Simulation summary

- Al₃As₂Sb (Pm, No. 6), neutral As vacancy defect (site 1 of 4), 48-atom supercell: PBEsol (remark: doubtful) total spin magnetic moment of the cell 0.500 μ_B, maximum local spin moment 0.051 μ_B
- (001) Ti₅NbAl₆ surface (Immm, No. 71), 17.8 Å thin film: PBEsol calculated band gap E_g 0.00 eV
- Fr₂LiYAt₆ (I4/mmm, No. 139), Te replacing At, 1 out of 18: CAM-B3LYP calculated energy gap between occupied and unoccupied states 3.337 eV, total spin magnetic moment of the cell 1 μ_B, maximum local spin moment 0.541 μ_B
- elpasolite Cs₂NaLaCl₆, Ca replacing Na, 1 out of 4: PBEsol (remark: doubtful: the moment doesn't fit the electron count, so bands are partly filled on this k-mesh) calculated largest gap near E_F 5.012 eV, calculated energy gap between occupied and unoccupied states 0.000 eV